Simulation summary

orthorhombic antipolar ZrO2 (space group No. 61, Pbca) containing magnesium on 3.12% of its cation sites and charge-balancing oxygen vacancies on 1.56% of its O sites, epitaxial constraint: polar phase (001), biaxial strain -3%, orientation of lowest energy for this phase, 1 SQS, Zr31MgO63 by r2SCAN (remark: not checked against measurements) => shortest edge of the pseudocubic cell 4.918 Å, middle edge of the pseudocubic cell 5.119 Å, longest edge of the pseudocubic cell 5.311 Å
monoclinic (P21/c) ZrO2 with Sn on 6.25% of the cation sites, stress-free, one quasi-random Zr30Sn2O64 cell by r2SCAN+rVV10 (remark: not checked against measurements) => shortest edge of the pseudocubic cell 5.127 Å, middle edge of the pseudocubic cell 5.220 Å, longest edge of the pseudocubic cell 5.299 Å
t-Hf0.5Zr0.5O2 (P42/nmc), epitaxial constraint: polar phase (111), biaxial strain +1%, orientation of lowest energy for this phase, 1 SQS, Hf16Zr16O64 by r2SCAN (remark: not checked against measurements) => shortest edge of the pseudocubic cell 5.088 Å, middle edge of the pseudocubic cell 5.089 Å, longest edge of the pseudocubic cell 5.233 Å
silicon-doped o-HfO2 (Pbcn), dopant content 6.25% of cation sites, epitaxial constraint: polar phase (001), biaxial strain -2%, orientation of lowest energy for this phase, 1 SQS, Hf30Si2O64 by r2SCAN+rVV10 (remark: not checked against measurements) => shortest edge of the pseudocubic cell 4.888 Å, middle edge of the pseudocubic cell 5.165 Å, longest edge of the pseudocubic cell 5.604 Å
vacancy-compensated Y-doped Hf0.5Zr0.5O2 (monoclinic, P21/c) with 12.5% Y on cation sites and 3.12% vacancies on O sites, epitaxial constraint: polar phase (001), biaxial strain -2%, orientation of lowest energy for this phase, 1 SQS, Hf14Zr14Y4O62 by LDA (remark: not checked against measurements) => shortest edge of the pseudocubic cell 4.935 Å, middle edge of the pseudocubic cell 5.091 Å, longest edge of the pseudocubic cell 5.352 Å
aluminum- and fluorine-doped tetragonal ZrO2 (space group P42/nmc) with Al on 6.25% of the cation sites and F on 3.12% of the anion sites, σ = 0, single SQS configuration, Zr30Al2O62F2 by r2SCAN (remark: not checked against measurements) => shortest edge of the pseudocubic cell 5.077 Å, middle edge of the pseudocubic cell 5.083 Å, longest edge of the pseudocubic cell 5.233 Å
aluminum- and fluorine-doped tetragonal HfO2 (space group P42/nmc) with Al on 3.12% of the cation sites and F on 1.56% of the anion sites, σ = 0, single SQS configuration, Hf31AlO63F by HSE06 (remark: not checked against measurements; the tetragonal cell is distorted, and is tetragonal only on average) => shortest edge of the pseudocubic cell 5.063 Å, middle edge of the pseudocubic cell 5.085 Å, longest edge of the pseudocubic cell 5.209 Å
tetragonal (P42/nmc) HfO2 doped with Mo on 6.25% of the cation sites and charge-compensating vacancies on 3.12% of the cation sites, σ = 0, single SQS configuration, Hf29Mo2O64 by r2SCAN (remark: not checked against measurements; the tetragonal cell is distorted, and is tetragonal only on average) => shortest edge of the pseudocubic cell 5.055 Å, middle edge of the pseudocubic cell 5.081 Å, longest edge of the pseudocubic cell 5.226 Å
orthorhombic antipolar HfO2 (space group No. 61, Pbca) containing magnesium on 3.12% of its cation sites and charge-balancing oxygen vacancies on 1.56% of its O sites, epitaxial constraint: polar phase (111), biaxial strain +3%, orientation of lowest energy for this phase, 1 SQS, Hf31MgO63 by r2SCAN (remark: not checked against measurements) => shortest edge of the pseudocubic cell 5.089 Å, middle edge of the pseudocubic cell 5.123 Å, longest edge of the pseudocubic cell 5.302 Å
O-deficient Ca-doped monoclinic ZrO2 (P21/c), 3.12% of cations replaced by Ca, 1.56% of O sites vacant to balance the dopant and 1.56% more vacant and uncompensated, σ = 0, single SQS configuration, Zr31CaO62 by PBEsol (remark: not checked against measurements) => shortest edge of the pseudocubic cell 5.136 Å, middle edge of the pseudocubic cell 5.212 Å, longest edge of the pseudocubic cell 5.300 Å
monoclinic (P21/c) ZrO2 with Nd on 6.25% of the cation sites and compensating vacancies on 1.56% of the O sites, clamped to the polar phase's (111) plane at 0% biaxial strain, in its own lowest orientation, one quasi-random Zr30Nd2O63 cell by r2SCAN+rVV10 (remark: not checked against measurements) => shortest edge of the pseudocubic cell 4.971 Å, middle edge of the pseudocubic cell 5.102 Å, longest edge of the pseudocubic cell 5.312 Å
t-HfO2 (P42/nmc), epitaxially strained to the (001) plane of the polar phase at -2% biaxial strain, in its own lowest-energy orientation by PBEsol (remark: not checked against measurements) => shortest edge of the pseudocubic cell 4.917 Å, middle edge of the pseudocubic cell 5.124 Å, longest edge of the pseudocubic cell 5.188 Å
monoclinic (P21/c) HfO2 with Ba on 6.25% of the cation sites and Mo on 6.25% of the cation sites, stress-free, one quasi-random Hf28Ba2Mo2O64 cell by LDA (remark: not checked against measurements) => shortest edge of the pseudocubic cell 5.094 Å, middle edge of the pseudocubic cell 5.184 Å, longest edge of the pseudocubic cell 5.245 Å
antipolar orthorhombic (Pbca) HfO2 with La on 3.12% of the cation sites and Nb on 3.12% of the cation sites, stress-free, one quasi-random Hf30LaNbO64 cell by r2SCAN+rVV10 (remark: not checked against measurements) => shortest edge of the pseudocubic cell 5.010 Å, middle edge of the pseudocubic cell 5.064 Å, longest edge of the pseudocubic cell 5.231 Å
antipolar orthorhombic (Pbca) HfO2 doped with 3.12 cat.% Ti, σ = 0, single SQS configuration, Hf31TiO64 by r2SCAN+rVV10 (remark: not checked against measurements) => shortest edge of the pseudocubic cell 4.982 Å, middle edge of the pseudocubic cell 5.040 Å, longest edge of the pseudocubic cell 5.212 Å
monoclinic (P21/c) HfO2 with Gd on 12.5% of the cation sites, Ti on 6.25% of the cation sites and compensating vacancies on 3.12% of the O sites, stress-free, one quasi-random Hf26Gd4Ti2O62 cell by HSE06 (remark: not checked against measurements) => shortest edge of the pseudocubic cell 5.186 Å, middle edge of the pseudocubic cell 5.201 Å, longest edge of the pseudocubic cell 5.327 Å
orthorhombic antipolar ZrO2 (space group No. 61, Pbca) containing cadmium on 6.25% of its cation sites and charge-balancing oxygen vacancies on 3.12% of its O sites, σ = 0, single SQS configuration, Zr30Cd2O62 by r2SCAN (remark: not checked against measurements) => shortest edge of the pseudocubic cell 5.041 Å, middle edge of the pseudocubic cell 5.134 Å, longest edge of the pseudocubic cell 5.279 Å
orthorhombic antipolar HfO2 (space group No. 61, Pbca) containing nickel on 3.12% of its cation sites and charge-balancing oxygen vacancies on 1.56% of its O sites, σ = 0, single SQS configuration, Hf31NiO63 by r2SCAN+rVV10 (remark: not checked against measurements) => shortest edge of the pseudocubic cell 4.986 Å, middle edge of the pseudocubic cell 5.058 Å, longest edge of the pseudocubic cell 5.214 Å
antipolar Pbca Hf0.5Zr0.5O2 co-doped with 3.12% Gd and 3.12% Ga on the cation sublattice and charge-compensated by 1.56% vacancies on the O sublattice, σ = 0, single SQS configuration, Hf15Zr15GdGaO63 by r2SCAN (remark: not checked against measurements) => shortest edge of the pseudocubic cell 5.036 Å, middle edge of the pseudocubic cell 5.095 Å, longest edge of the pseudocubic cell 5.247 Å
Y-V co-doped m-ZrO2 (P21/c), 3.12 cat% Y and 3.12 cat% V, σ = 0, single SQS configuration, Zr30YVO64 by r2SCAN (remark: not checked against measurements) => shortest edge of the pseudocubic cell 5.159 Å, middle edge of the pseudocubic cell 5.204 Å, longest edge of the pseudocubic cell 5.362 Å
vacancy-compensated Ga-doped Hf0.5Zr0.5O2 (monoclinic, P21/c) with 12.5% Ga on cation sites and 3.12% vacancies on O sites, epitaxial constraint: polar phase (111), biaxial strain 0%, orientation of lowest energy for this phase, 1 SQS, Hf14Zr14Ga4O62 by LDA (remark: not checked against measurements; the monoclinic phase is strongly distorted) => shortest edge of the pseudocubic cell 5.019 Å, middle edge of the pseudocubic cell 5.100 Å, longest edge of the pseudocubic cell 5.314 Å
tetragonal (P42/nmc) ZrO2 with Ga on 6.25% of the cation sites and compensating vacancies on 1.56% of the O sites, clamped to the polar phase's (111) plane at -1% biaxial strain, in its own lowest orientation, one quasi-random Zr30Ga2O63 cell by LDA (remark: not checked against measurements) => shortest edge of the pseudocubic cell 5.010 Å, middle edge of the pseudocubic cell 5.020 Å, longest edge of the pseudocubic cell 5.112 Å
vacancy-compensated Y-doped ZrO2 (monoclinic, P21/c) with 6.25% Y on cation sites and 1.56% vacancies on O sites, epitaxial constraint: polar phase (001), biaxial strain +2%, orientation of lowest energy for this phase, 1 SQS, Zr30Y2O63 by PBEsol (remark: not checked against measurements) => shortest edge of the pseudocubic cell 5.167 Å, middle edge of the pseudocubic cell 5.174 Å, longest edge of the pseudocubic cell 5.371 Å
orthorhombic antipolar Hf0.5Zr0.5O2 (space group No. 61, Pbca) containing aluminum on 12.5% of its cation sites and charge-balancing oxygen vacancies on 3.12% of its O sites, σ = 0, single SQS configuration, Hf14Zr14Al4O62 by LDA (remark: not checked against measurements) => shortest edge of the pseudocubic cell 4.937 Å, middle edge of the pseudocubic cell 4.986 Å, longest edge of the pseudocubic cell 5.134 Å
orthorhombic antipolar Hf0.5Zr0.5O2 (space group No. 61, Pbca) containing gadolinium on 6.25% of its cation sites and charge-balancing oxygen vacancies on 1.56% of its O sites, epitaxial constraint: polar phase (111), biaxial strain 0%, orientation of lowest energy for this phase, 1 SQS, Hf15Zr15Gd2O63 by r2SCAN (remark: not checked against measurements) => shortest edge of the pseudocubic cell 5.051 Å, middle edge of the pseudocubic cell 5.112 Å, longest edge of the pseudocubic cell 5.269 Å
non-polar orthorhombic (Pbcn) HfO2 with Sm on 6.25% of the cation sites and compensating vacancies on 1.56% of the O sites, stress-free, one quasi-random Hf30Sm2O63 cell by r2SCAN (remark: not checked against measurements) => shortest edge of the pseudocubic cell 4.969 Å, middle edge of the pseudocubic cell 5.238 Å, longest edge of the pseudocubic cell 5.710 Å
vacancy-compensated Fe-doped HfO2 (monoclinic, P21/c) with 18.8% Fe on cation sites and 4.69% vacancies on O sites, σ = 0, single SQS configuration, Hf26Fe6O61 by LDA (remark: not checked against measurements) => shortest edge of the pseudocubic cell 5.046 Å, middle edge of the pseudocubic cell 5.076 Å, longest edge of the pseudocubic cell 5.211 Å
P42/nmc tetragonal ZrO2 containing 6.25% gallium and 6.25% tantalum on the metal sites, σ = 0, single SQS configuration, Zr28Ga2Ta2O64 by r2SCAN+rVV10 (remark: not checked against measurements) => shortest edge of the pseudocubic cell 5.060 Å, middle edge of the pseudocubic cell 5.066 Å, longest edge of the pseudocubic cell 5.230 Å
t-HfO2:Mg (P42/nmc) with 6.25% Mg on the cation sublattice and 3.12% charge-compensating V_O on the O sublattice, σ = 0, single SQS configuration, Hf30Mg2O62 by LDA (remark: not checked against measurements; the tetragonal cell is distorted, and is tetragonal only on average) => shortest edge of the pseudocubic cell 5.015 Å, middle edge of the pseudocubic cell 5.017 Å, longest edge of the pseudocubic cell 5.076 Å
Ce-substituted Hf0.5Zr0.5O2 with the tetragonal P42/nmc structure and an Ce cation fraction of 12.5%, epitaxial constraint: polar phase (001), biaxial strain 0%, orientation of lowest energy for this phase, 1 SQS, Hf14Zr14Ce4O64 by LDA (remark: not checked against measurements) => shortest edge of the pseudocubic cell 5.050 Å, middle edge of the pseudocubic cell 5.052 Å, longest edge of the pseudocubic cell 5.230 Å
t-ZrO2:Y (P42/nmc) with 18.8% Y on the cation sublattice and 4.69% charge-compensating V_O on the O sublattice, σ = 0, single SQS configuration, Zr26Y6O61 by PBEsol (remark: nearer to cubic than to tetragonal) => shortest edge of the pseudocubic cell 5.124 Å, middle edge of the pseudocubic cell 5.127 Å, longest edge of the pseudocubic cell 5.130 Å
ZrO2 with the monoclinic P21/c structure and 37.5% cationic substitution by Ti, σ = 0, single SQS configuration, Zr20Ti12O64 by r2SCAN+rVV10 (remark: not checked against measurements) => shortest edge of the pseudocubic cell 5.022 Å, middle edge of the pseudocubic cell 5.073 Å, longest edge of the pseudocubic cell 5.263 Å